DFT results

* Mo at the Rh(111)/N-terminated wurtzite AlN(000-1) coincidence interface, most favorable segregation site, 1 solute per 0.75 nm², supercell with 4:3 surface cells, rotation angle 30°, in-plane strains in AlN of -0.1% and -0.1%: DFT-r2SCAN (remark: an idealized interface, with no sites tried inside the AlN) d_min(Mo-Rh) at the Mo solute 2.57 Å, Bader charge on the Mo solute atom 1.11 e, Hirshfeld magnetic moment of the molybdenum solute 0.00 μB, Voronoi atomic volume of segregated Mo 13.4 Å³